r2SCAN+rVV10 predicts that Tl3IrF7 (#8) has a mean Bader basin volume (Tl) of 29.4 Å³, a mean Bader basin volume (Ir) of 12.3 Å³ and a mean Bader basin volume (F) of 14.8 Å³.

r2SCAN+rVV10 gives Ba2RhPt (#160) a mean Bader basin volume (Ba) of 45.8 Å³, a mean Bader basin volume (Rh) of 25.4 Å³ and a mean Bader basin volume (Pt) of 28.2 Å³.

r2SCAN+rVV10 predicts that K2TeI4Cl2 (#12) has a mean Bader basin volume (K) of 24.2 Å³, a mean Bader basin volume (Te) of 20.7 Å³, a mean Bader basin volume (I) of 49.0 Å³ and a mean Bader basin volume (Cl) of 33.4 Å³.

r2SCAN+rVV10 gives C14H12BrNO2 (Pc) a mean Bader basin volume (C) of 9.9 Å³, a mean Bader basin volume (H) of 6.0 Å³, a mean Bader basin volume (O) of 15.8 Å³, a mean Bader basin volume (N) of 14.2 Å³ and a mean Bader basin volume (Br) of 36.4 Å³.

r2SCAN meta-GGA predicts that HfSiP (#129) has a mean Bader basin volume (Hf) of 12.7 Å³, a mean Bader basin volume (Si) of 17.2 Å³ and a mean Bader basin volume (P) of 20.2 Å³.

r2SCAN meta-GGA predicts that Lu2PtSi (#38) has a mean Bader basin volume (Lu) of 15.0 Å³, a mean Bader basin volume (Pt) of 28.5 Å³ and a mean Bader basin volume (Si) of 24.2 Å³.

r2SCAN+rVV10 gives Cs2Pt3USe6 (#69) a mean Bader basin volume (Cs) of 37.0 Å³, a mean Bader basin volume (Pt) of 23.2 Å³, a mean Bader basin volume (U) of 19.7 Å³ and a mean Bader basin volume (Se) of 30.1 Å³.

r2SCAN meta-GGA gives VPd2Cu2 (C2/m) a mean Bader basin volume (V) of 10.0 Å³, a mean Bader basin volume (Pd) of 16.3 Å³ and a mean Bader basin volume (Cu) of 12.0 Å³.

r2SCAN+rVV10 gives C5H14AsNO4 (P21) a mean Bader basin volume (C) of 8.2 Å³, a mean Bader basin volume (H) of 5.3 Å³, a mean Bader basin volume (As) of 8.1 Å³, a mean Bader basin volume (O) of 17.8 Å³ and a mean Bader basin volume (N) of 11.0 Å³.

r2SCAN meta-GGA predicts that BaAg2CrS4 (#121) has a mean Bader basin volume (Ag) of 21.7 Å³, a mean Bader basin volume (Ba) of 26.3 Å³, a mean Bader basin volume (Cr) of 10.5 Å³ and a mean Bader basin volume (S) of 26.6 Å³.

r2SCAN meta-GGA gives Ag3MnPd3O8 (#12) a mean Bader basin volume (Ag) of 21.5 Å³, a mean Bader basin volume (Mn) of 6.7 Å³, a mean Bader basin volume (Pd) of 12.8 Å³ and a mean Bader basin volume (O) of 11.6 Å³.

r2SCAN meta-GGA predicts that Sr2Ag5Sn3 (#72) has a mean Bader basin volume (Sr) of 20.8 Å³, a mean Bader basin volume (Ag) of 24.5 Å³ and a mean Bader basin volume (Sn) of 28.3 Å³.

r2SCAN+rVV10 predicts that Cs5BrF4 (#12) has a mean Bader basin volume (Cs) of 36.4 Å³, a mean Bader basin volume (Br) of 43.5 Å³ and a mean Bader basin volume (F) of 18.7 Å³.

r2SCAN meta-GGA predicts that La2CeYN4 (#10) has a mean Bader basin volume (La) of 19.8 Å³, a mean Bader basin volume (Ce) of 17.3 Å³, a mean Bader basin volume (Y) of 13.7 Å³ and a mean Bader basin volume (N) of 15.9 Å³.

r2SCAN+rVV10 predicts that NaAg2Br3 (#139) has a mean Bader basin volume (Na) of 9.1 Å³, a mean Bader basin volume (Ag) of 20.0 Å³ and a mean Bader basin volume (Br) of 31.8 Å³.

r2SCAN+rVV10 predicts that FeTaTe4 (#12) has a mean Bader basin volume (Fe) of 12.2 Å³, a mean Bader basin volume (Ta) of 15.2 Å³ and a mean Bader basin volume (Te) of 31.6 Å³.